DFT (PBEsol) predicts that Li2LuBiTe4 [P2/m] has a calculated band gap of 1.26 eV.

DFT-LDA predicts that TaMnRu2 [P4/mmm] has a density of states within about 0.4 eV of the Fermi level of 0.686 states/eV per atom, a spin polarisation near the Fermi level of 21.33 % and a largest spin moment on one atom of 3.073 μB.